At the PBEsol level, BiSbSe$_{3}$ [Pm, #6] shows a volume per atom of 30 A^3/atom.

According to N12, MgPb$_{3}$SnTe$_{5}$ [R3m, #160] has a volume per atom of 32 A^3/atom.

At the HSE06 level, CdHgZn$_{2}$Te$_{4}$ [Pm, #6] shows a volume per atom of 32 A^3/atom.

According to PBEsol, PbHg$_{2}$Te$_{3}$ [P$\bar{3}$m1, #164] has a volume per atom of 29 A^3/atom.